DFT results

We ran DFT (LDA) on ordered Mg0.5Hg0.25Zn0.25S (Cm, monoclinic) and found that its volume per atom is 21.7 A^3/atom.